Calculated properties

clean Co(0001), surface Co atom (bonded to H and 9 Co, and to Si of the adsorbate; 0.1 Å above the adsorbate-free surface's top heavy atom; one of 3 alike) beside reacted SiH4 (split into SiH3 (on Co) and H (on Co)), coverage 1.19 × 10¹⁴ cm⁻²
functional: r²SCAN+rVV10
remark: other products may be lower
bond length Co-H: 1.63 Å
shortest bond length Co-Co: 2.42 Å
longest bond length Co-Co: 2.59 Å
bond length Co-Si (to the adsorbate): 2.25 Å